Computed values

Crystal & Symmetry & System & Functional & Remark & Result \\
\hline
hexagonal TiB2 & P6/mmm, no. 191 & using the CrB2 cell parameters & LDA & - & density of states within about 0.2 eV of the Fermi level 0.080 states/eV per atom \\
rhombohedral Fe5Co2Pt & R3m, no. 160 & under biaxial strain of +4.5% in the (0001) plane & HSE06 & - & computed band gap 0.00 eV \\
monoclinic PbCdSn2S4 & P2/m, no. 10 & - & r2SCAN & - & shear modulus (Hill average) 28.67 GPa; Young's modulus (Hill average) 74.59 GPa; Poisson's ratio (Hill average) 0.301; longitudinal speed of sound in a polycrystal 4.125 km/s; transverse speed of sound in a polycrystal 2.201 km/s; elastic Debye temperature 253.6 K \\
triclinic C7H6IN3O4S2 & P1, no. 1 & - & DSH & - & computed band gap 5.77 eV \\
Ir3Si & I4/mcm & - & r2SCAN+rVV10 & - & density of states within about 0.2 eV of the Fermi level 0.532 states/eV per atom \\
tetragonal Ca3SbBrCl2 & P4/mmm, no. 123 & - & BEEF-vdW & - & energy of formation -1.94 eV/atom \\
tetragonal TiMo7 & P4/mmm, no. 123 & - & SCAN & - & density of states within about 0.2 eV of the Fermi level 0.497 states/eV per atom \\
tetragonal Y6Co4AgAu & I4/mmm, no. 139 & - & MACE-MPA-0 (machine-learned potential) & - & energy of formation -0.29 eV/atom \\
tetragonal Ti3Cr2C2N3 & I4mm, no. 107 & - & PBEsol & - & energy of formation -1.04 eV/atom \\
CdZn2STe2 & C222 & -1% biaxial strain in the (001) plane & r2SCAN & - & volume 24.4 Å³/atom \\
orthorhombic GaAlSe3 & Cmc21, no. 36 & +2% strain applied along the [001] axis & DD-RSH-CAM & - & computed band gap 1.98 eV \\
TaNb2Ni2Al7 & Cm & - & MS2 & doubtful: it includes the strain energy of another functional's geometry & energy of formation -0.27 eV/atom \\